formula & theory & interface energy [J/m²] \\
\hline
IrTe2 on c-BN(110) & DFT (r2SCAN) & 3.11 \\
film of HfSn on ZnO (000$\bar{1}$) & DFT (r2SCAN) & -2.97 \\
film of Ir on AlGaSb$_2$ (001) & DFT (r2SCAN) & 0.12 \\
film of PtGe$_2$ on Ga$_2$AsP (001) & DFT (r2SCAN) & 0.88 \\